Computed values

r2SCAN ΔSCF on r2SCAN+rVV10 geometries run on bare monoclinic HfO2(-111), surface Hf atom (bonded to 6 O, and to Cl of the adsorbate; 1.2 Å below the adsorbate-free surface's top heavy atom; one of 5 alike) beside reacted Si2Cl6 (split into Cl4Si2 (on Hf and O) and 2 × Cl (on Hf)), coverage 0.76 per nm² (remark: its lab check passed, but had no case like this; other products may be lower; less sure for a transition metal in a compound) finished: Hf 4f7/2 relative binding energy (substrate line set to zero) = 0.14 eV, initial-state Hf 4f7/2 chemical shift referenced to the substrate signal = 0.08 eV, final-state relaxation term in BE(Hf 4f7/2) − BE(substrate Hf 4f7/2) = 0.06 eV
PBEsol ΔSCF on r2SCAN+rVV10 geometries run on (101) face of alpha-cristobalite SiO2 carrying 4.9 hydroxyls per square nanometre as single silanols, Hf atom (in Cl3GeH2HfO3; bonded to O and 3 Cl, and to O of the surface) of the adsorbed product of the step Ge-O-H* + HfCl4 → Ge-O-HfCl3* + HCl (earlier: GeCl4 binds at O-H and loses Cl as HCl, then H2O replaces the grafted group's Cl with OH, releasing HCl (three times)), areal coverage of 0.61 per square nanometer (remark: not checked against measurements; the product may have lower forms; less sure for a transition metal in a compound) finished: Hf 4f7/2 chemical shift referenced to the hafnium atom bonded to 4 Cl in the free HfCl4 molecule = -1.19 eV
PBEsol ΔSCF on r2SCAN+rVV10 geometries run on Si(100)-(2×1), with one H on each dimer atom, Hf atom (in C12H30HfN3; bonded to 3 N, and to Si of the surface) of the adsorbed product of the step Si-H* + Hf(NEt2)4 → Si-Hf(NEt2)3* + HNEt2, coverage 0.85 per nm² (remark: not checked against measurements; the product may have lower forms; less sure for a transition metal in a compound) finished: core-level Hf 4f7/2 binding-energy shift (relative to Hf bonded to 4 N in gaseous Hf(NEt2)4) = 0.03 eV
PBEsol ΔSCF on r2SCAN+rVV10 geometries run on bare Ge(100), with buckled dimers (p(2×2)), Hf atom (bonded to 4 Cl, and to Ge of the surface) of intact adsorbed HfCl4, coverage 0.78 per nm² (remark: not checked against measurements; less sure, as electrons probably drifted into a level that the hole pulls down; less sure for a transition metal in a compound) finished: Hf 4f7/2 chemical shift referenced to the hafnium atom bonded to 4 Cl in the free HfCl4 molecule = -2.81 eV
PBEsol ΔSCF on r2SCAN+rVV10 geometries run on hydroxylated α-Al2O3(0001), with 15.3 bridging OH per nm², Hf atom (bonded to 4 O, and to 3 O of the surface) of intact adsorbed Hf(OMe)4, coverage 0.73 per nm² (remark: not checked against measurements; less sure for a transition metal in a compound) finished: core-level Hf 4f7/2 binding-energy shift (relative to Hf bonded to 4 O in gaseous Hf(OMe)4) = -1.41 eV
RPBE ΔSCF on r2SCAN+rVV10 geometries run on Mo(110), with half a layer of O in threefold hollows (2×1), Hf atom (in Cl3Hf; bonded to 3 Cl, and to 2 O of the surface) of reacted HfCl4 (split into Cl3Hf (on Mo and O) and Cl (on Mo)), coverage 0.89 per nm² (remark: not checked against measurements; other products may be lower; less sure for a transition metal in a compound) finished: work-function-corrected Hf 4f7/2 binding energy shift vs. Hf with 4 bonded Cl neighbours in HfCl4 vapour (Φ of the adsorbate-free surface added) = -2.73 eV